Simulation summary

At the r2SCAN meta-GGA level, ThNi<sub>2</sub>Si<sub>2</sub> in I4/mmm, no. 139 shows an electrons per atom (filled shells, Th 6d) of 3.0, a band centre from the Fermi level (filled shells, Th 6d) of -3.05 eV, an electrons per atom (filled shells, Th 5f) of 0.5, a band centre from the Fermi level (filled shells, Th 5f) of -2.17 eV, an electrons per atom (filled shells, Ni 3d) of 8.9 and a band centre from the Fermi level (filled shells, Ni 3d) of -2.22 eV.